First-principles data

With LAK on r2SCAN geometries, we obtain for an O atom (bonded to 2 In and 2 Ga; 3.03 Å from the defect) at an O vacancy holding two H (charge 0; as two H on metals; the missing O was bonded to 2 In, 1 Ga and 1 Zn; nearest metals Ga at 2.1 Å, In at 2.2 Å, Zn at 2.3 Å, In at 2.5 Å and Zn at 3.2 Å) in amorphous InGaZnO4 (a-InGaZnO4) (remark: such values missed their lab check; a learned potential made the glass) a ¹⁷O C_Q of -2.20 MHz.